DFT results

Q: What does r²SCAN give for NaLiH4N2 [Fdd2, No. 43]?
A: The harmonic average of the effective mass of holes over crystal directions is 1.419 m0 and the max. Γ phonon freq. (computed cell) is 3489 1/cm.